First-principles data

formula; space group; functional; V/N [Å^3/atom]
SrPd2As4; I4/mmm, tetragonal; OFR2; 22.8
Co5Pt2; C2/m, monoclinic; EAM (force field); 12.0